Q: What does GGA-PBEsol give for neutral interstitial oxygen (Oᵢ) in GaAlO₃ (No. 8) (30-atom simulation cell)?
A: The largest atomic shift in the host crystal is 0.361 Å.

Task: estimate the rVV10 result for a neutral Cr interstitial in CrSiTe3 (R-3) (30-atom cell).
Answer: largest atomic shift in the host crystal 0.129 Å

Task: estimate the r²SCAN result for a neutral P vacancy (4-fold site) in InBP2 (P3m1) (36-atom cell).
Answer: largest atomic shift in the host crystal 0.401 Å

Task: estimate the PBE+D3(BJ) result for a neutral H interstitial in WMo2ReS8 (Pmm2) (24-atom cell).
Answer: largest atomic shift in the host crystal 0.088 Å

Q: What does GGA-PBEsol give for neutral interstitial barium (Baᵢ) in BaPd₂As₂ (No. 10) (30-atom simulation cell)?
A: The largest atomic shift in the host crystal is 0.692 Å.

Task: estimate the GGA-PBEsol result for a neutral vacant oxygen site (Va(O)) (4-fold site) in Hf₃ZrO₈ (No. 121) (24-atom simulation cell).
Answer: largest atomic shift in the host crystal 0.094 Å

Q: What does r²SCAN give for a neutral B interstitial in VMo3N4 (P-3m1) (32-atom cell)?
A: The largest atomic shift in the host crystal is 0.190 Å.

Task: estimate the GGA-PBE result for a neutral vacant germanium site (Va(Ge)) (site 3 of 7) in Ge₇S₂SeTe₄ (No. 8) (42-atom simulation cell).
Answer: largest atomic shift in the host crystal 0.345 Å

Q: What does GGA-PBEsol give for a neutral vacant nitrogen site (Va(N)) (site 6 of 6) in In₅AlN₆ (No. 156) (36-atom simulation cell)?
A: The largest atomic shift in the host crystal is 0.173 Å.

Q: What does GGA-PBEsol give for a neutral vacant chlorine site (Va(Cl)) (7-fold site) in CsKCl₂ (No. 11) (32-atom simulation cell)?
A: The largest atomic shift in the host crystal is 0.144 Å.

Q: What does r²SCAN give for neutral interstitial indium (Inᵢ) in In₄N₃P (No. 215) (32-atom simulation cell)?
A: The largest atomic shift in the host crystal is 2.143 Å.

Task: estimate the r²SCAN result for neutral hydrogen in an interstitial position (Hᵢ) in θ-tantalum(III) nitride (No. 187) (36-atom simulation cell).
Answer: largest atomic shift in the host crystal 0.065 Å

Q: What does GGA-PBEsol give for neutral interstitial indium (Inᵢ) in Y₂ScInN₄ (No. 160) (32-atom simulation cell)?
A: The largest atomic shift in the host crystal is 1.438 Å.

Q: What does PBE+D3(BJ) give for neutral copper in an interstitial position (Cuᵢ) in TaMoS₂Se₂ (No. 187) (24-atom simulation cell)?
A: The largest atomic shift in the host crystal is 0.239 Å.

Task: estimate the GGA-PBEsol result for neutral carbon in an interstitial position (Cᵢ) in MnTe (manganese monotelluride) (No. 194) (32-atom simulation cell) (remark: not the ground state).
Answer: largest atomic shift in the host crystal 0.559 Å

Task: estimate the GGA-PBEsol result for neutral interstitial lanthanum (Laᵢ) in KLaO₂ (No. 166) (28-atom simulation cell).
Answer: largest atomic shift in the host crystal 0.988 Å